## amorphous InGaZnO4, O atom (bonded to 1 In, 1 Ga and 2 Zn; 2.60 Å from the defect) at interstitial H (charge +1; as a hydroxyl; nearest metals Zn at 2.5 Å, Ga at 2.5 Å, In at 2.6 Å, Zn at 2.6 Å and In at 2.9 Å)
r²SCAN results
remark: such values missed their lab check; a learned potential made the glass; includes a lasting rearrangement of the glass
quadrupole coupling C_Q of ¹⁷O: 2.03 MHz
field-gradient asymmetry η: 0.23